Simulation summary

[PBEsol] zinc-blende gallium(III) antimonide (space group F4̄3m, no. 216): V/N = 28.5 Å^3/atom
[r2SCAN] La2C2N4BrCl (space group Pm), 1 + 1 superlattice: ΔE_f = -1.47 eV per atom